We ran r2SCAN ΔSCF on HSE06 geometries on an O atom (bonded to 4 Al at 1.86 to 2.05 Å; 5.2 Å from the defect's centre; 5.2 Å into the amorphous Al2O3 from the interface) at an O vacancy (charge +2; 5.8 Å into the amorphous Al2O3 from the interface) in a stack of Al2O3 on cation-terminated In0.5Ga0.5As(001) (remark: atoms' shifts narrowly missed their lab check; one small model of the interface; the alloy is an ordered stand-in; atoms move off their sites) and found that its ΔBE(O 1s) vs. the interior mean of defect-free amorphous Al2O3 is 1.55 eV. We ran HSE06 ΔSCF on an O atom (bonded to 2 Si at 1.62 to 1.64 Å with an angle of 130°; 2.6 Å from the defect's centre; 0.2 Å into the Si from the interface) at interstitial H (charge 0; spin moment 1 μB; 1.9 Å into the Si from the interface) in a stack of SiO2 on Si(001) (model 2) (remark: atoms' shifts narrowly missed their lab check; one small model of the interface; the mean of any spin-split line; includes this model's interface dipole) and found that its ΔBE(O 1s) vs. the interior mean of defect-free amorphous SiO2 is -1.40 eV. We ran LAK ΔSCF on r2SCAN geometries on an O atom (neighbours Ga at 1.85 Å (which has 4 O), Ga at 1.92 Å (4 O), Ga at 1.99 Å (4 O); 2.22 Å from the defect) at an O vacancy (charge +2; the missing O was bonded to 4 Ga; nearest metals Ga at 1.9 Å, Ga at 2.1 Å, Ga at 2.2 Å, Ga at 2.4 Å and Ga at 3.6 Å) in amorphous gallium zinc oxide with an atomic Ga:Zn ratio of 5:1 (remark: not checked against measurements; a learned potential made the glass; without the cell's charged background, about 0.2 eV higher per unit of positive charge) and found that its E_B(O 1s) − ⟨E_B(O 1s, defect-free film)⟩ is 0.98 eV. When an O atom (bonded to 2 Si and Co of the surface) of reacted O3 (split into 2 × O (on Si) and O (on Co and Si)) on Si-terminated bare CoSi2(111) surface (outermost trilayer Si-Co-Si) (coverage 0.91 × 10¹⁴ cm⁻²) is calculated with PBEsol ΔSCF on r2SCAN+rVV10 geometries (remark: not checked against measurements; other products may be lower), the ΔE_B(O 1s) vs. O bonded to O in O3(g), Φ of the adsorbate-free surface added is -5.06 eV. When a random atom in amorphous In-Ga-Zn-O (In:Ga:Zn = 1:1:2) (pristine) is calculated with LAK ΔSCF on r2SCAN geometries (remark: not checked against measurements; a learned potential made the glass), the mean O 1s binding energy of 48 sites minus that of all O atoms in the defect-free film is -0.04 eV, the O 1s binding energy minus its mean over O atoms in the defect-free film, lowest of 48 sites is -0.97 eV, the O 1s BE shift vs. the defect-free film's O mean (highest of 48 sites) is 1.50 eV, the 1-standard-deviation spread of the O 1s XPS chemical shift over 48 sites is 0.44 eV, the average O 1s BE shift for the 4 sites with 2 Ga and 1 Zn nearest neighbors (vs. the O mean in the defect-free film) is 0.33 eV and the average O 1s BE shift for the 4 sites with 1 Ga and 2 Zn nearest neighbors (vs. the O mean in the defect-free film) is -0.18 eV. We ran r2SCAN ΔSCF on HSE06 geometries on an O atom (bonded to 3 Al at 1.84 to 1.92 Å and 1 Hf at 2.53 Å; 1.3 Å into the amorphous Al2O3 from the interface) in a stack of a-HfO2/a-Al2O3 stack (remark: atoms' shifts narrowly missed their lab check; one small model of the interface; the band offset between the layers probably has the wrong sign) and found that its core-level shift (CLS) of O 1s from its mean binding energy at interior sites of the amorphous HfO2 is 0.86 eV. When an O atom (bonded to 4 Hf at 2.15 to 2.40 Å; 4.3 Å into the monoclinic HfO2(010) from the electrode's outer plane) in a stack of stack of HfO2 (monoclinic, (010) orientation) between TiN(001) electrodes with its oxygen content raised by 3.7 atoms/nm² is calculated with LAK ΔSCF on r2SCAN geometries (remark: atoms' shifts narrowly missed their lab check; one small model of the interface; the shift's zero is unsure by a few tenths of an eV), the O 1s peak shift towards higher binding energy from the average position in monoclinic HfO2(010) at 3 to 5.5 Å from the metal surface is 0.26 eV. When an O atom (neighbours Ga at 1.85 Å (which has 4 O), Zn at 2.03 Å (4 O), In at 2.12 Å (5 O); 3.22 Å from the defect) at an O vacancy (charge 0; the missing O was bonded to 3 In; nearest metals In at 1.3 Å, In at 2.2 Å, In at 3.0 Å, Zn at 3.3 Å and In at 3.3 Å) in amorphous In-Ga-Zn-O (In:Ga:Zn = 5:1:6) is calculated with r2SCAN ΔSCF (remark: not checked against measurements; a learned potential made the glass; includes a lasting rearrangement of the glass), the E_B(O 1s) − ⟨E_B(O 1s, defect-free film)⟩ is -0.08 eV. We ran LAK ΔSCF on r2SCAN geometries on an O atom (neighbours Ga at 1.93 Å (which has 5 O), In at 2.13 Å (6 O), In at 2.16 Å (6 O), Zn at 2.31 Å (5 O)) in amorphous In-Ga-Zn oxide (In:Ga:Zn = 3:1:2) (defect-free, quenched sample 1) (remark: not checked against measurements; a learned potential made the glass) and found that its E_B(O 1s) − ⟨E_B(O 1s, defect-free film)⟩ is 0.01 eV. We ran HSE06 ΔSCF on r2SCAN geometries on an O atom (neighbours Zn at 1.97 Å (which has 5 O), Zn at 1.98 Å (4 O), Zn at 2.02 Å (5 O), In at 2.21 Å (6 O)) in amorphous indium zinc oxide with an atomic In:Zn ratio of 1:3 (pristine structure from quench run 1) (remark: not checked against measurements; a learned potential made the glass) and found that its E_B(O 1s) − ⟨E_B(O 1s, defect-free film)⟩ is -0.34 eV. We ran PBEsol ΔSCF on r2SCAN+rVV10 geometries on an O atom (in OH; bonded to H, and to Ga and In of the surface) of reacted H2O (split into OH (on Ga and In) and H (on O)) on clean amorphous InGaZnO4 surface (coverage 0.86 × 10¹⁴ cm⁻²) (remark: not checked against measurements; one small patch, and a learned potential made the glass; other products may be lower) and found that its XPS chemical shift of O 1s vs. O bonded to 2 H in H2O(g) is -1.57 eV. We ran PBEsol ΔSCF on r2SCAN+rVV10 geometries on an O atom (in CH3O; bonded to C, and to Hf of the surface; accepting 2 H bonds from O) of reacted SiMe3(OMe) (split into C3H9Si (on O) and CH3O (on Hf)) on hydroxylated m-HfO2(-111) slab with 2.3 singly coordinated and 2.3 bridge-bonded OH groups per nm² of surface (coverage 0.76 × 10¹⁴ cm⁻²) (remark: not checked against measurements; other products may be lower) and found that its core-level O 1s binding-energy shift (relative to O bonded to C and Si in gaseous SiMe3(OMe)) is -1.46 eV. When an O atom (in C2H4O2; bonded to C, and to Si of the surface) of reacted acetic acid (inserted into a surface Si-Si bond) on Si(100)-(2×1), with one F on each dimer atom (coverage 0.85 per nm²) is calculated with PBEsol ΔSCF on r2SCAN+rVV10 geometries (remark: not checked against measurements; other products may be lower), the O 1s binding energy shift relative to O bonded to C in gas-phase AcOH is -0.22 eV. We ran HSE06 ΔSCF on r2SCAN geometries on an O atom (neighbours Ga at 1.82 Å (which has 4 O), Ga at 1.89 Å (4 O), Zn at 2.01 Å (5 O); 3.13 Å from the defect) at an O vacancy holding one H (charge +1; as H on metal; the missing O was bonded to 3 Ga; nearest metals Ga at 1.8 Å, Ga at 2.3 Å, Ga at 2.8 Å, Ga at 3.0 Å and Ga at 3.1 Å) in amorphous In-Ga-Zn-O (In:Ga:Zn = 1:4:1) (remark: not checked against measurements; a learned potential made the glass; without the cell's charged background, about 0.2 eV higher per unit of positive charge) and found that its E_B(O 1s) − ⟨E_B(O 1s, defect-free film)⟩ is -0.29 eV. We ran PBEsol ΔSCF on r2SCAN geometries on Ni in an interstitial position (Ni_{i}) in sapphire (Al2O3) (charge 0, atom: O with 4 Al at 1.82 to 2.08 Å and 1 Ni at 1.83 Å, 1.8 Å from the defect) (remark: such values missed their lab check) and found that its E_B(O 1s) − E_B(O 1s, perfect crystal) is 0.08 eV. We ran LAK ΔSCF on r2SCAN geometries on the O atom (of those within 4 Å) whose 1s level changes most at an O vacancy (charge 0) in amorphous In-Ga-Zn-O (In:Ga:Zn = 10:1:1) (remark: not checked against measurements; a learned potential made the glass; most sites may ionize in a larger cell; some sites include a lasting rearrangement of the glass) and found that its mean O 1s binding energy of 14 sites minus that of all O atoms in the defect-free film is 0.05 eV, its O 1s binding energy minus its mean over O atoms in the defect-free film, lowest of 14 sites is -0.61 eV, its O 1s BE shift vs. the defect-free film's O mean (highest of 14 sites) is 0.52 eV, its 1-standard-deviation spread of the O 1s XPS chemical shift over 14 sites is 0.41 eV, its average O 1s BE shift for the 3 sites with 2 In and 1 Ga nearest neighbors (vs. the O mean in the defect-free film) is 0.35 eV and its O 1s BE shift vs. the defect-free film's O mean (average of the 5 sites with 4 In as bonded neighbors) is 0.00 eV. We ran PBEsol ΔSCF on r2SCAN geometries on the Mg–O complex (Mg_{Al}–O_{N}) in AlN (charge 0, atom: O with 3 Al at 1.89 to 1.91 Å and 1 Mg at 2.08 Å, part of the defect) (remark: such values missed their lab check) and found that its O 1s core-level binding energy shift relative to substitutional O on the N site in charge state +1 is -0.82 eV. We ran PBEsol ΔSCF on HSE06 geometries on an O atom (bonded to 1 Si at 1.62 Å and 1 Hf at 1.97 Å with an angle of 132°; 2.4 Å from the defect's centre; 1.5 Å into the amorphous SiO2 from the interface) at interstitial H (charge -1; 2.3 Å into the amorphous SiO2 from the interface) in a stack of a-HfO2/a-SiO2 stack (remark: atoms' shifts narrowly missed their lab check; one small model of the interface; includes this model's interface dipole) and found that its ΔBE(O 1s) vs. the interior mean of defect-free amorphous HfO2 is -0.14 eV, its O 1s initial-state shift with respect to the average binding energy in the interior of the amorphous HfO2 without the defect is -0.86 eV and its O 1s CLS, screening part (ref. mean line inside defect-free a-HfO2) is 0.72 eV. We ran RPBE ΔSCF on r2SCAN+rVV10 geometries on an O atom (bonded to N, and to Ru of the surface) of intact adsorbed N2O on clean RuAl(110) surface (coverage 1.00 × 10¹⁴ cm⁻²) (remark: not checked against measurements; at best metastable, as a reacted form is lower) and found that its O 1s core-electron binding energy shift (ΔCEBE) relative to O bound to N in an isolated N2O molecule once the adsorbate-free substrate's work function is added is -6.76 eV. We ran HSE06 ΔSCF on r2SCAN+rVV10 geometries on an O atom (in C7H9O2Si; bonded to C and Si) of the adsorbed product of the step O-SiPh(OMe)2* + H2O → O-SiPh(OH)(OMe)* + MeOH (earlier: SiPh(OMe)3 binds at O-H and loses OMe as MeOH) on amorphous SiO2 with a surface OH density of 4.1 nm⁻² (coverage 0.69 × 10¹⁴ cm⁻²) (remark: not checked against measurements; one small patch, and a learned potential made the glass; the surface is metastable, as it has a lower form; the product may have lower forms) and found that its core-level O 1s binding-energy shift (relative to O bonded to C and Si in gaseous SiPh(OMe)3) is 0.42 eV. When an O atom (neighbours Ga at 1.86 Å (which has 4 O), Ga at 1.90 Å (5 O), Ga at 2.04 Å (5 O); 3.81 Å from the defect) at an O vacancy (charge 0; the missing O was bonded to 3 Ga; nearest metals Ga at 1.4 Å, Ga at 1.6 Å, Ga at 2.3 Å, Zn at 3.2 Å and Ga at 3.3 Å) in amorphous gallium zinc oxide with an atomic Ga:Zn ratio of 2:1 is calculated with HSE06 ΔSCF on r2SCAN geometries (remark: not checked against measurements; a learned potential made the glass), the E_B(O 1s) − ⟨E_B(O 1s, defect-free film)⟩ is -0.10 eV. We ran HSE06 ΔSCF on an O atom (bonded to 2 Si at 1.64 to 1.65 Å with an angle of 141°; 0.3 Å into the Si0.75Ge0.25 from the interface) in a stack of SiO2 on Si0.75Ge0.25(001) strained to Si (remark: atoms' shifts narrowly missed their lab check; one small model of the interface; the alloy is an ordered stand-in; includes this model's interface dipole) and found that its core-level shift (CLS) of O 1s from its mean binding energy at interior sites of the amorphous SiO2 is -1.36 eV. We ran r2SCAN ΔSCF on HSE06 geometries on an O atom (bonded to 3 Hf at 2.02 to 2.14 Å; 4.0 Å into the amorphous HfO2 from the interface at the Ga face (0001) of GaN) in a stack of (0001) GaN capped with HfO2 (remark: atoms' shifts narrowly missed their lab check; one small model of the interface) and found that its core-level shift (CLS) of O 1s from its mean binding energy at interior sites of the amorphous HfO2 is 0.04 eV. When an O atom (neighbours Ga at 1.84 Å (which has 5 O), In at 2.06 Å (6 O), In at 2.17 Å (6 O)) in amorphous In-Ga-Zn-O (In:Ga:Zn = 4:1:1) (pristine structure from quench run 2) is calculated with r2SCAN ΔSCF (remark: not checked against measurements; a learned potential made the glass), the E_B(O 1s) − ⟨E_B(O 1s, defect-free film)⟩ is -0.26 eV. When an O atom (neighbours Ga at 1.90 Å (which has 5 O), Ga at 1.99 Å (4 O), In at 2.13 Å (6 O), In at 2.43 Å (6 O); 2.79 Å from the defect) at an O vacancy (charge +2; the missing O was bonded to 1 In and 2 Ga; nearest metals Ga at 2.3 Å, Ga at 2.4 Å, In at 2.4 Å, Ga at 3.1 Å and Ga at 3.1 Å) in amorphous indium gallium oxide with an atomic In:Ga ratio of 2:1 is calculated with HSE06 ΔSCF on r2SCAN geometries (remark: not checked against measurements; a learned potential made the glass; the structure isn't a minimum in HSE06; includes a lasting rearrangement of the glass; without the cell's charged background, about 0.2 eV higher per unit of positive charge), the E_B(O 1s) − ⟨E_B(O 1s, defect-free film)⟩ is 0.58 eV. When an O atom (neighbours Ga at 1.82 Å (which has 4 O), In at 2.08 Å (6 O), In at 2.14 Å (6 O)) in amorphous In-Ga-Zn oxide (In:Ga:Zn = 3:2:1) (defect-free, quenched sample 1) is calculated with LAK ΔSCF on r2SCAN geometries (remark: not checked against measurements; a learned potential made the glass), the E_B(O 1s) − ⟨E_B(O 1s, defect-free film)⟩ is -0.14 eV. When an O atom (neighbours Ga at 1.84 Å (which has 4 O), Zn at 2.01 Å (4 O), In at 2.10 Å (5 O); 2.46 Å from the defect) at an O vacancy (charge +2; the missing O was bonded to 2 In and 1 Zn; nearest metals In at 2.2 Å, Zn at 2.4 Å, In at 2.4 Å, In at 3.1 Å and Zn at 3.2 Å) in amorphous In-Ga-Zn-O (In:Ga:Zn = 2:1:1) is calculated with LAK ΔSCF on r2SCAN geometries (remark: not checked against measurements; a learned potential made the glass; without the cell's charged background, about 0.2 eV higher per unit of positive charge), the E_B(O 1s) − ⟨E_B(O 1s, defect-free film)⟩ is 0.25 eV. We ran LAK ΔSCF on r2SCAN geometries on the O atom (of those within 4 Å) whose 1s level changes most at an O vacancy holding one H (charge -1; with two electrons trapped on metals) in amorphous In-Ga-Zn-O (In:Ga:Zn = 3:1:1) (remark: not checked against measurements; a learned potential made the glass; without the cell's charged background, about 0.2 eV higher per unit of positive charge; most sites may ionize in a larger cell; some sites include a lasting rearrangement of the glass; most sites are probably less stable than at charge +1) and found that its mean O 1s binding energy of 9 sites minus that of all O atoms in the defect-free film is -0.49 eV, its O 1s binding energy minus its mean over O atoms in the defect-free film, lowest of 9 sites is -1.41 eV and its O 1s BE shift vs. the defect-free film's O mean (highest of 9 sites) is 0.33 eV. When O-site C (C_{O}) in bixbyite In2O3 (charge +2, atom: O with 1 C at 1.28 Å and 2 In at 2.34 to 2.39 Å, 1.3 Å from the defect) is calculated with r2SCAN ΔSCF (remark: such values missed their lab check), the E_B(O 1s) − E_B(O 1s, perfect crystal) is 3.44 eV, the initial-state O 1s binding-energy shift with respect to the pristine crystal is 2.99 eV and the final-state term of the O 1s CLS (referenced to the defect-free bulk) is 0.45 eV. We ran r2SCAN ΔSCF on an O atom (of a hydroxyl; neighbours Zn at 1.97 Å (which has 5 O), Zn at 2.03 Å (5 O), Zn at 2.10 Å (5 O); H at 0.969 Å; 0.97 Å from the defect) at interstitial H (charge +1; as a hydroxyl; nearest metals Zn at 2.4 Å, Zn at 2.5 Å, Zn at 2.6 Å, Zn at 2.6 Å and Zn at 2.7 Å) in amorphous In-Zn oxide (In:Zn = 1:5) (remark: a learned potential made the glass; includes a lasting rearrangement of the glass; without the cell's charged background, about 0.2 eV higher per unit of positive charge) and found that its E_B(O 1s) − ⟨E_B(O 1s, defect-free film)⟩ is 1.30 eV. When an O atom (neighbours Ga at 1.90 Å (which has 5 O), In at 2.16 Å (5 O), In at 2.17 Å (6 O); 3.92 Å from the defect) at an O vacancy (charge 0; the missing O was bonded to 1 In and 2 Ga; nearest metals Ga at 1.4 Å, Ga at 1.7 Å, In at 2.3 Å, Ga at 3.5 Å and Zn at 3.6 Å) in amorphous In-Ga-Zn-O (In:Ga:Zn = 2:3:1) is calculated with LAK ΔSCF on r2SCAN geometries (remark: not checked against measurements; a learned potential made the glass), the E_B(O 1s) − ⟨E_B(O 1s, defect-free film)⟩ is -0.39 eV. When an O atom (of a hydroxyl; neighbours Ga at 1.90 Å (which has 4 O), Ga at 2.15 Å (5 O); H at 0.970 Å; 0.97 Å from the defect) at interstitial H (charge +1; as a hydroxyl; nearest metals Ga at 2.4 Å, Ga at 2.6 Å, Ga at 2.6 Å, Ga at 3.1 Å and Ga at 3.4 Å) in amorphous form of Ga2O3 is calculated with HSE06 ΔSCF on r2SCAN geometries (remark: a learned potential made the glass; includes a lasting rearrangement of the glass; without the cell's charged background, about 0.2 eV higher per unit of positive charge), the E_B(O 1s) − ⟨E_B(O 1s, defect-free film)⟩ is 1.82 eV.